Simulation summary

Bi3SbSe6, freestanding sheet, uniaxial ΔL/L0 = +1% along the in-plane direction orthogonal to a shortest lattice vector / PBE0@PBE / computed electronic band gap: 1.75 eV
barium manganese antimonide (BaMnSb2) (I4/mmm), under an applied pressure of 0.5 GPa / GGA-PBE / a-axis lattice constant: 4.443 Å / lattice parameter c: 24.41 Å / calculated density: 6.007 g/cc / average distance from each atom to its closest neighbor: 3.040 Å / shortest Ba–neighbor distance in the first coordination shell: 3.564 Å / longest Ba bond length in the first coordination shell: 3.991 Å; vs measured: BaMnSb2 (D023, I4/mmm) at ambient pressure: a = 4.53, c = 24.34 Å
beta-silver orthovanadate / HSEsol / computed direct band gap: 2.238 eV
intermetallic TaNi3 (I4/mmm), in the TaPd3 lattice / LAK / density of states N(E) averaged over approximately EF ± 0.2 eV: 0.466 states/eV per atom / avg. Fermi velocity vF: 3.795 10⁵ m/s / highest spin moment of any atom: 0.000 μ_B
Al2In2S5O (C2) / GGA-PBEsol / a-axis lattice constant: 10.73 Å / unit-cell parameter b: 6.114 Å / lattice parameter c: 6.413 Å / calculated density: 4.303 g/cc / average distance from each atom to its closest neighbor: 2.249 Å / β angle of the conventional unit cell: 122.5 °
Pt2Si (I4/mmm), +1.2% uniaxial strain along [100] / GGA-PBEsol / lattice parameter c: 5.923 Å / calculated density: 15.10 g/cc / average distance from each atom to its closest neighbor: 2.455 Å / shortest Pt–neighbor distance in the first coordination shell: 2.455 Å / longest Pt bond length in the first coordination shell: 2.975 Å / mean transverse normal strain: -0.486 %; vs measured: unstrained Pt2Si (ZrH2 type, I4/mmm): a = 3.93, c = 5.92 Å; unstrained Pt2Si (α, ZrH2 type, I4/mmm): density = 15.196 g/cm³ (at 34 at.% Si, X-ray density)
vanadium tungsten oxide (VWO5) (I4mm) / GGA-PBE (remark: doubtful) / highest spin moment of any atom: 0.172 μ_B
marcasite-type iron diselenide (Pnnm), -1% isotropic strain within the (010) plane / LDA+U (remark: without LO-TO splitting) / highest optical phonon frequency at Γ: 349 1/cm
Ni7Al2Pb2 (P-6m2) / GGA-PBEsol / ΔEf: -0.07 eV per atom
InB3N4 (Pmm2) / PBE+D3(BJ) / mean atomic volume: 11.2 Å^3/atom
Pb3C2Ge (P3m1) / SCAN / density of states N(E) averaged over approximately EF ± 0.4 eV: 0.344 states/eV per atom
BiZrCaKO6 (F-43m), in the KCaZrNbO6 lattice / SevenNet-l3i5 (machine-learned potential) (remark: without LO-TO splitting) / highest optical phonon frequency at Γ: 888 1/cm
rhenium molybdenum oxide (ReMoO6) (P4/mmm), in the CrMoO6 lattice / GGA-PBEsol / average distance from each atom to its closest neighbor: 1.842 Å / avg. NN distance at the Re site (6 neighbors): 1.843 Å
Li3AsTe4 (I-42m), in the Li3PTe4 lattice / GGA-PBE / average distance from each atom to its closest neighbor: 2.660 Å / avg. NN distance at the As site (4 neighbors): 2.609 Å
Al2NP (P3m1) / PET-OMat-S (machine-learned potential) / bulk elastic modulus: 113 GPa
ReZrS2Te2 (P-6m2) / LDA / ΔEf: -0.71 eV per atom